Calculated properties

Q: What does DFT-PBEsol give for In2ZnGeO6 [R3, no. 146]?
A: The elastic stiffness c33 is 196.0 GPa, the elastic stiffness c44 is 47.10 GPa, the Poisson's ratio (Voigt–Reuss–Hill average) is 0.323, the longitudinal sound velocity vl (polycrystalline) is 5.770 km s⁻¹, the polycrystalline shear wave velocity is 2.949 km s⁻¹ and the Debye temperature (elastic) is 439.1 K.

Q: What does DD-PBE0 give for ZnTe [F-43m] (+1.12% shear strain between [110] and [001])?
A: The calculated minimum direct band gap is 1.788 eV.
In experiments on unstrained ZnTe (cubic, F-43m), the band gap is 2.26 eV (300 K).

Q: What does PET-OMat-S (machine-learned potential) give for Sn4AgAuNi2 [P2/m, no. 10]?
A: The volume is 20.3 Å³ per atom.

Q: What does SevenNet-0 (machine-learned potential) give for Ir2FeCr [Pmmm, no. 47] (remark: doubtful: it relaxed to a cell whose proportions differ from the given one's by over 8%)?
A: The arithmetic mean of the Voigt and Reuss shear moduli is 66.61 GPa, the Young's modulus (Voigt–Reuss–Hill average) is 182.3 GPa, the Poisson's ratio (Voigt–Reuss–Hill average) is 0.368, the longitudinal sound velocity vl (polycrystalline) is 4.540 km s⁻¹, the polycrystalline shear wave velocity is 2.072 km s⁻¹ and the Debye temperature (elastic) is 294.4 K.

Task: estimate the rev-vdW-DF2 result for cinnabar-type mercury selenide.
Answer: electron effective mass m* 1.21 mₑ
In the lab, HgSe (zinc blende, F-43m) shows an electron mass of 0.03 m_e.

Q: What does DFT-HSE06 give for AlMg2NaSeS3 [Cm, no. 8] (+1% (010) biaxial strain)?
A: The calculated band gap is 4.06 eV.

Q: What does SCAN+rVV10 give for In3KSb2Te2 [P-4m2, no. 115]?
A: The volume is 38.9 Å³ per atom.

Task: estimate the PBEsol+DMFT result for Ir3FeV2 [Cmmm, no. 65].
Answer: largest lasting magnetic moment of any d shell in the paramagnetic regime 0.848 μ_B, largest instantaneous d-shell magnetic moment 2.047 μ_B and quasiparticle mass renormalisation 1.518

Q: What does DFT-PBEsol give for Ni2PtCo3W2 [Pmm2, no. 25] (lattice fixed to that of Fe2Co3PtNi2)?
A: The density of states N(E) averaged over approximately EF ± 0.2 eV is 0.811 states/eV per atom, the arithmetic mean of the Voigt and Reuss shear moduli is 150.1 GPa, the Young's modulus (Voigt–Reuss–Hill average) is 399.0 GPa, the Poisson's ratio (Voigt–Reuss–Hill average) is 0.330, the longitudinal sound velocity vl (polycrystalline) is 6.116 km s⁻¹ and the polycrystalline shear wave velocity is 3.084 km s⁻¹.

Task: estimate the DFT-r2SCAN result for Cu4CdCaO6 [Pmm2, no. 25] (lattice fixed to that of SrCaCu4O6).
Answer: calculated band gap 0.00 eV

Q: What does PET-OMAD-S (machine-learned potential) give for IrTi8 [I4/mmm, no. 139] (at 12 gigapascals)?
A: The volume is 14.5 Å³ per atom.

Task: estimate the PET-OMAD-S (machine-learned potential) result for NbZr2ScC4 [P-1, no. 2].
Answer: volume 12.1 Å³ per atom

Task: estimate the PET-OMat-S (machine-learned potential) result for IrRuLaAsP [C222, no. 21].
Answer: volume 18.9 Å³ per atom

Task: estimate the DFT-r2SCAN result for LiGeN [Pnma, no. 62].
Answer: volume 25.3 Å³ per atom

Q: What does optPBE-vdW give for chromium gallium carbide MAX phase (-1% (0001) biaxial strain)?
A: The volume is 11.1 Å³ per atom.

Task: estimate the PBE0 result for Al3Ga4N2As5 [Imm2, no. 44].
Answer: calculated band gap 1.22 eV

Q: What does r2SCAN+SOC give for MnLaGe [P4/nmm, no. 129] (uniaxial ε_[001] = +2%, ε⊥ = 0)?
A: The calculated band gap is 0.00 eV.

Task: estimate the PET-OMat-S (machine-learned potential) result for Sn2HgMgCu4Se4Te4 [Amm2, no. 38].
Answer: arithmetic mean of the Voigt and Reuss shear moduli 18.35 GPa, Young's modulus (Voigt–Reuss–Hill average) 48.71 GPa, Poisson's ratio (Voigt–Reuss–Hill average) 0.327, longitudinal sound velocity vl (polycrystalline) 3.530 km s⁻¹, polycrystalline shear wave velocity 1.788 km s⁻¹ and Debye temperature (elastic) 196.8 K

Q: What does DFT-r2SCAN give for Cs2ZnClI3 [Immm]?
A: The mh* (harmonic average over directions) is 4.172 mₑ.

Q: What does DFT-PBEsol give for Cd7STe6 [R3m, no. 160] (+1% (0001) biaxial strain)?
A: The strain energy Es is 1.248 meV/atom and the avg. in-plane stress (+ = tension) is 0.720 GPa.

Q: What does RPA@r2SCAN give for Al3Co2Nb [P4/mmm, no. 123]?
A: The ΔHf is -0.45 eV atom⁻¹.

Q: What does PET-MAD-S 1.6 (machine-learned potential) give for MoTi2Zr [P4/mmm, no. 123]?
A: The K0 is 111 GPa.

Task: estimate the DFT-PBEsol result for Al4GaP4As [R3m, no. 160].
Answer: threshold energy for strong absorption (10 per micrometer) 2.941 eV, optical reflectance for 589 nm light 31.40 %, real refractive index (589 nm) 3.548, 589 nm extinction coefficient 0.046, real refractive index (193 nm) 1.212 and 193 nm extinction coefficient 2.780

Q: What does DFT-PBEsol give for CuMo4Ti5 [P4/mmm, no. 123]?
A: The density of states N(E) averaged over approximately EF ± 0.2 eV is 1.288 states/eV per atom.